DFT results

At the BEEF-vdW level, CrCoCuIn (space group P4/nmm) (1 + 1 superlattice) shows a V/N of 14.6 Å³ per atom.